At the r2SCAN meta-GGA level, rhombohedral Sc3ZnN (No. 167) shows an average net Bader charge per Sc atom of 1.49 e, an average net Bader charge per Zn atom of -2.42 e and an average net Bader charge per N atom of -2.05 e. At the r2SCAN meta-GGA level, orthorhombic Sr3Au2Al9 (No. 71) shows an average net Bader charge per Sr atom of 1.28 e, an average net Bader charge per Au atom of -2.49 e and an average net Bader charge per Al atom of 0.13 e. At the r²SCAN+rVV10 level, triclinic Au2SeBr3 (No. 2) shows an average net Bader charge per Au atom of 0.31 e, an average net Bader charge per Se atom of 0.17 e and an average net Bader charge per Br atom of -0.26 e. At the r2SCAN meta-GGA level, orthorhombic Zr2Zn3 (No. 43) shows an average net Bader charge per Zr atom of 1.31 e and an average net Bader charge per Zn atom of -0.88 e. According to r2SCAN meta-GGA, monoclinic MnPd6Ag3 (No. 11) has an average net Bader charge per Mn atom of 0.90 e, an average net Bader charge per Pd atom of -0.20 e and an average net Bader charge per Ag atom of 0.10 e. According to r2SCAN meta-GGA, Ag3Zn13 (Amm2) has an average net Bader charge per Ag atom of -0.33 e and an average net Bader charge per Zn atom of 0.08 e. According to r²SCAN+rVV10, AgGe3Te4 (Pm) has an average net Bader charge per Ag atom of 0.19 e, an average net Bader charge per Ge atom of 0.40 e and an average net Bader charge per Te atom of -0.35 e. At the r2SCAN meta-GGA level, tetragonal VNiIrGa (No. 119) shows an average net Bader charge per V atom of 1.20 e, an average net Bader charge per Ni atom of -0.20 e, an average net Bader charge per Ir atom of -1.38 e and an average net Bader charge per Ga atom of 0.38 e.